Calculated properties

surface step BH3* + F* → BH2* + HF* on the (321) face of molybdenum by rev-vdW-DF2 → boron-hydrogen distance in the activated complex (bond being broken) 1.76 Å, H-F bond length in the transition state (forming bond) 1.17 Å, rigid-slab imaginary frequency at the first-order saddle point, given as a positive number 981 cm^-1, net QTAIM charge on the adsorbate in the transition state -1.15 e, zero-point energy correction to the forward activation energy -0.09 eV
surface step BH3* + F* → BH2* + HF* on the (0001) face of ruthenium by rev-vdW-DF2 → boron-hydrogen distance in the activated complex (bond being broken) 1.69 Å, H-F bond length in the transition state (forming bond) 1.27 Å, rigid-slab imaginary frequency at the first-order saddle point, given as a positive number 1200 cm^-1, net QTAIM charge on the adsorbate in the transition state -0.57 e, zero-point energy correction to the forward activation energy -0.11 eV
splitting of surface-bound BH2N(C(CH3)(NCH3))(CH3) into surface-bound BHN(C(CH3)(NCH3))(CH3) and one hydrogen adatom on the (111) face of nickel by rev-vdW-DF2 → boron-hydrogen distance in the activated complex (bond being broken) 1.80 Å, rigid-slab imaginary frequency at the first-order saddle point, given as a positive number 637 cm^-1, net QTAIM charge on the adsorbate in the transition state -0.16 e, zero-point energy correction to the forward activation energy -0.11 eV
BH2OC(CF3)(CHC(CF3)(O))(ads) → BHOC(CF3)(CHC(CF3)(O))(ads) + H(ads) on Ir(211) by rev-vdW-DF2 (remark: the barrier may be far too high, as the path may not begin at the reactant's lowest pose) → boron-hydrogen distance in the activated complex (bond being broken) 1.75 Å, rigid-slab imaginary frequency at the first-order saddle point, given as a positive number 311 cm^-1, net QTAIM charge on the adsorbate in the transition state -0.60 e, zero-point energy correction to the forward activation energy -0.08 eV